Calculations on the Cd₃Zn₃TeS₂Se₃(101̄0) surface in P31m, No. 157 (film 18.9 angstroms in thickness) with LDA yield an ionization potential of 5.73 eV.
With PBE, we obtain for the RbTlSnF₆(112̄0) surface in P3m1, No. 156 (film 9.3 angstroms in thickness) an ionization potential of 7.85 eV.
With HSE06@PBE, we obtain for the α-quartz GeO₂(0001) surface in P3₂21, No. 154 (film 11.4 angstroms in thickness) an ionization potential of 9.70 eV.
With PBE, we obtain for the AlInGa₄P₄As₂(0 1 0) surface in Cm, No. 8 (film 5.9 angstroms in thickness) an ionization potential of 5.18 eV.
Calculations on the ZrTiO₄(0 0 1) surface in C2/m, No. 12 (film 14.5 angstroms in thickness) with PBE yield an ionization potential of 6.88 eV.
Calculations on the (11-20) surface of NaLiAl2S4 in P3m1 (7.7 Å film) with PBE yield an ionization potential of 5.83 eV.
Calculations on the HfZrO₄(1 1 0) surface in I4₁/a, No. 88 (film 7.1 angstroms in thickness) with PBE yield an ionization potential of 5.92 eV.
With rVV10, we obtain for a two-dimensional (2D) nanosheet of 3R-MoTe₂ (2L) (remark: doubtful) an ionization potential of 4.96 eV. In experiments on MoTe2 (P63/mmc), the ionisation energy is 4.9 eV ((0001) face, photoemission).
Calculations on the (1 1 0) surface of altaite (PbTe) (film 9.2 angstroms in thickness) with vdW-DF2 yield an ionization potential of 4.80 eV. In the lab, PbTe (Fm-3m) shows an ionisation energy of 4.9 eV (photoemission threshold).
With HSE06@PBE, we obtain for the beta-Li₃Sb(1 1 0) surface (film 6.9 angstroms in thickness) an ionization potential of 4.41 eV. In experiments on Li3Sb (α, Na3As type, P63/mmc), the ionisation energy is 3.9 eV (photoemissive threshold).
Calculations on a two-dimensional (2D) nanosheet of Ge₂Sb₂Se₅ in P3̄m1, No. 164 (1-layer) with r2SCAN+rVV10 yield an ionization potential of 5.31 eV.
With PBEsol, we obtain for the SnSi₂O₆(0 0 1) surface in C2/c, No. 15 (film 5.1 angstroms in thickness) an ionization potential of 6.95 eV.
Calculations on the Pb₂SSe(1 1 0) surface in P4/mmm, No. 123 (film 6.0 angstroms in thickness) with r2SCAN yield an ionization potential of 4.60 eV.
With HSE06, we obtain for the neutral S vacancy (site 3 of 5) in a sheet of Sc₄SeS₅ (30 atoms/cell) (remark: doubtful) an ionization potential of 5.13 eV.
Calculations on a two-dimensional (2D) nanosheet of Sc₂Te₃ in R3̄m, No. 166 (1-layer) with LDA yield an ionization potential of 5.28 eV.
With HSE06, we obtain for a neutral S antisite on the W site in a sheet of WS₂ (36 atoms/cell) an ionization potential of 5.57 eV.